{"formula": "otherwise H-saturated Si(110) surface", "case": "band of the Si-H stretch of SiH bonded to three Si (3 modes per cell) at the reacting site after the step SiHCl3(g) → SiHCl2* + Cl* (at two bonded surface atoms (bare Si and bare Si)), lateral cell size 1.3 nm²", "xc": "DFT (PBEsol)", "remark": "the product may have lower forms", "harmonic wavenumber (intensity-weighted mean) [cm-1]": 2109}
{"formula": "low-cristobalite SiO2(101) (single-silanol coverage: 4.9 nm⁻²)", "case": "band of the skeletal bend at N bonded to two C and Hf (mixed with the torsion of CH3 bonded to N; Hf-N stretch of N bonded to two C and Hf; one mode per cell) at the reacting site after the step O-Hf(C5H5)(NMe2)2* → O-HfH(C5H5)(NMe2)* + MeN=CH2 (earlier: HfCp(NMe2)3 binds at O-H and loses NMe2 as HNMe2), lateral cell size 1.6 nm²", "xc": "rev-vdW-DF2", "remark": "such values missed their lab check in r2SCAN+rVV10; the product may have lower forms", "harmonic wavenumber [cm-1]": 326}